Calculated properties

At the B2GP-PLYP-D3(BJ)//ωB97X-D3(BJ) level, gaseous CBr (name: bromomethylidyne radical) (remark: not checked against measurements) shows a vertical ionisation energy (VIE) of 8.91 eV, a vertical electron affinity of 1.15 eV, an EA_ad of 1.46 eV and an anion vertical electron detachment energy (VEDE) of 1.82 eV.
At the r2SCAN-D4//ωB97X-D3(BJ) level, gaseous TaCl4(NMe2) (name: tetrachloro(dimethylamido)tantalum) (remark: not checked against measurements) shows a vertical ionisation energy (VIE) of 9.30 eV, an adiabatic ionisation energy of 8.25 eV, a vertical electron affinity of 1.49 eV, an EA_ad of 1.80 eV and an anion vertical electron detachment energy (VEDE) of 2.14 eV.
According to ωB97M-V//ωB97X-D3(BJ), gaseous MoF6 (name: molybdenum hexafluoride) (remark: not checked against measurements) has a vertical ionisation energy (VIE) of 15.48 eV, an adiabatic ionisation energy of 13.52 eV, a vertical electron affinity of 3.69 eV, an EA_ad of 4.24 eV and an anion vertical electron detachment energy (VEDE) of 4.71 eV.
At the ωB97M-V//ωB97X-D3(BJ) level, gaseous CF3NO (name: trifluoronitrosomethane) shows a vertical ionisation energy (VIE) of 10.96 eV, an adiabatic ionisation energy of 9.85 eV and an EA_ad of 1.79 eV.
According to ωB97M-V//ωB97X-D3(BJ), gaseous WCl6 (name: tungsten hexachloride) (remark: not checked against measurements) has a vertical ionisation energy (VIE) of 11.26 eV, an adiabatic ionisation energy of 10.16 eV, a vertical electron affinity of 4.21 eV, an EA_ad of 4.44 eV and an anion vertical electron detachment energy (VEDE) of 4.58 eV.
According to ωB97M-V//ωB97X-D3(BJ), gaseous SbH2(NEtMe) (name: (ethylmethylamido)dihydridoantimony) (remark: not checked against measurements) has a vertical ionisation energy (VIE) of 8.12 eV.
According to B2GP-PLYP-D3(BJ)//ωB97X-D3(BJ), gaseous Si(OMe)3(OtBu) (name: (tert-butoxy)trimethoxysilane) (remark: not checked against measurements) has a vertical ionisation energy (VIE) of 10.24 eV and an adiabatic ionisation energy of 9.16 eV.
At the r2SCAN-D4//ωB97X-D3(BJ) level, gaseous Pb(OH)2 (name: dihydroxolead) (remark: not checked against measurements) shows a vertical ionisation energy (VIE) of 9.72 eV, an adiabatic ionisation energy of 9.27 eV, a vertical electron affinity of 0.52 eV, an EA_ad of 0.78 eV and an anion vertical electron detachment energy (VEDE) of 1.03 eV.